First-principles data

Task: estimate the PW91 result for Mn₅CuSe₆ (R3̄) (remark: not the ground state).
Answer: average DOS within approximately ±0.4 eV of the Fermi level 0.634 states/eV per atom, spin polarization near EF 11.85 % and maximum spin magnetic moment on a single atom 4.021 Bohr magnetons

Task: estimate the optB88-vdW result for NbWSn₂S₈ (Cm) ([100] axis strained uniaxially by +1%).
Answer: average DOS within approximately ±0.4 eV of the Fermi level 0.375 states/eV per atom

Task: estimate the vdW-DF result for Au₅CuSn₆ (P3̄m1).
Answer: average DOS within approximately ±0.4 eV of the Fermi level 0.386 states/eV per atom

Task: estimate the PBE result for Cd₆S₅Se (P3̄m1) (remark: doubtful).
Answer: average DOS within approximately ±0.4 eV of the Fermi level 0.087 states/eV per atom

Q: What does r2SCAN give for ordered Sb₂Se₀.₇₅Te₀.₂₅ (P3m1) (-3.6% biaxial strain parallel to (0001))?
A: The average DOS within approximately ±0.4 eV of the Fermi level is 0.375 states/eV per atom, the E_strain is 18.01 meV/atom and the average of the two in-plane principal stresses (tension taken as positive) is -2.811 GPa.

Q: What does AM05 give for V₅B₂Si (I4/mcm) (+1% biaxial strain parallel to (001))?
A: The average DOS within approximately ±0.4 eV of the Fermi level is 0.479 states/eV per atom, the E_strain is 3.781 meV/atom and the average of the two in-plane principal stresses (tension taken as positive) is 5.308 GPa.

Q: What does PBE give for K₃BiNb₂O₉ (P4mm) (+2.4% biaxial strain parallel to (001))?
A: The average DOS within approximately ±0.4 eV of the Fermi level is 0.183 states/eV per atom and the average of the two in-plane principal stresses (tension taken as positive) is 7.192 GPa.

Q: What does RPBE give for HfW₃Mo₂N₆ (P3̄m1)?
A: The average DOS within approximately ±0.4 eV of the Fermi level is 0.413 states/eV per atom.

Q: What does PBE give for Ge₂Pb₅C₅ (P3m1)?
A: The average DOS within approximately ±0.4 eV of the Fermi level is 0.377 states/eV per atom.

Q: What does PBE give for YMg₂ (P6₃/mmc)?
A: The average DOS within approximately ±0.4 eV of the Fermi level is 1.109 states/eV per atom.

Task: estimate the r2SCAN result for ZrNbRu₂Si₂ (Pm) (+2% biaxial strain parallel to (010)).
Answer: average DOS within approximately ±0.4 eV of the Fermi level 0.659 states/eV per atom and average of the two in-plane principal stresses (tension taken as positive) 4.684 GPa

Task: estimate the PBEsol result for Ba₃Au₂ (R3̄) (under 3 GPa).
Answer: average DOS within approximately ±0.4 eV of the Fermi level 0.825 states/eV per atom

Task: estimate the PBE result for T2-Mo₅B₂Si (under 5 GPa).
Answer: average DOS within approximately ±0.4 eV of the Fermi level 0.596 states/eV per atom

Q: What does PBE give for CsNaCd₈Bi₆ (Pmmm)?
A: The average DOS within approximately ±0.4 eV of the Fermi level is 0.286 states/eV per atom.

Task: estimate the PBE result for Fe₃Pt₃PdNi₅ (Pm) ([100] axis strained uniaxially by +1%).
Answer: average DOS within approximately ±0.4 eV of the Fermi level 0.940 states/eV per atom, spin polarization near EF -54.26 %, maximum spin magnetic moment on a single atom 3.086 Bohr magnetons, E_strain 0.810 meV/atom and uniaxial stress (tension positive) 2.113 GPa

Q: What does GFN1-xTB (tight binding) give for Zr2S3Se (P-6m2) (remark: doubtful: it relaxed to a cell whose proportions differ from the given one's by over 8%)?
A: The average DOS within approximately ±0.4 eV of the Fermi level is 0.570 states/eV per atom.

Q: What does PBEsol give for WN (P6₃mc) (remark: doubtful: the average over energy may be far from the value at the Fermi level itself, and can even change the other way)?
A: The average DOS within approximately ±0.4 eV of the Fermi level is 0.383 states/eV per atom.

Q: What does PBEsol give for NbCoAl₂ (P4/mmm) (ferromagnetic)?
A: The average DOS within approximately ±0.4 eV of the Fermi level is 0.788 states/eV per atom, the spin polarization near EF is -12.53 % and the maximum spin magnetic moment on a single atom is 0.417 Bohr magnetons.

Q: What does LDA give for Ta₂Nb₄C₃N₃ (P3m1)?
A: The average DOS within approximately ±0.4 eV of the Fermi level is 0.383 states/eV per atom.

Task: estimate the PBEsol result for Si₈Ge₇C (F4̄3m) (-1% biaxial strain parallel to (001)).
Answer: average DOS within approximately ±0.4 eV of the Fermi level 0.107 states/eV per atom, E_strain 1.905 meV/atom and average of the two in-plane principal stresses (tension taken as positive) -1.539 GPa

Q: What does LDA give for InB₅N₅P (P3m1)?
A: The average DOS within approximately ±0.4 eV of the Fermi level is 0.233 states/eV per atom.

Task: estimate the PBEsol result for Ba₂LaAg₃O₇ (Pmmm).
Answer: average DOS within approximately ±0.4 eV of the Fermi level 0.203 states/eV per atom

Task: estimate the LDA result for TaSiC₂ (P3m1) (remark: doubtful).
Answer: average DOS within approximately ±0.4 eV of the Fermi level 0.179 states/eV per atom

Q: What does r2SCAN give for ordered Hf₀.₃₇₅Zr₀.₆₂₅N (P6̄m2) (P6̄m2 ordering, 38% unlike pairs)?
A: The average DOS within approximately ±0.4 eV of the Fermi level is 0.243 states/eV per atom and the ΔE relative to the P3m1 configuration is -0.781 meV/atom.